Simulation summary

| formula | space group | functional | remark | energy of mixing from AlSb and GaSb in the P63mc structure [meV/atom] |
|---|---|---|---|---|
| aluminum gallium antimonide (AlGaSb2) | #156 | PBE | doubtful: the cell and its end members may not have kept one structure | 2.544 |